| Compound | Symmetry | Case | Functional | Remark | Result |
|---|---|---|---|---|---|
| BaDyAgSe3 | Cmcm | - | HSE06 | 4f levels left out | theoretical least direct gap 2.35 eV; theoretical band gap with spin-orbit coupling 1.97 eV |
| Mo$_2$P (dimolybdenum phosphide) | #62 | (101) facet | r²SCAN | - | work function 4.61 eV |